{"formula": "Hf-doped Σ17(410)[001] symmetric tilt grain boundary in fcc Cu", "case": "substituting on the most compressed Cu site, one solute atom per 0.79 nm²", "xc": "DFT (r2SCAN)", "remark": "this method missed its lab check", "segregation energy from substitutional solution in bulk copper (negative when the solute is bound) [eV]": 0.83}